At the r2SCAN level, orthorhombic AlBiO4 [Cmmm] shows a formation energy from the elements of -1.88 eV per atom.
At the SevenNet-0 (machine-learned potential) level, rhombohedral LaNiAgGa [R3m] shows a formation energy from the elements of -0.40 eV per atom.
At the OFR2 level, tetragonal AuPd2In [P4/mmm] shows a formation energy from the elements of -0.45 eV per atom.
According to PBEsol, rhombohedral GaAlNP [R3m] has a formation energy from the elements of -0.41 eV per atom.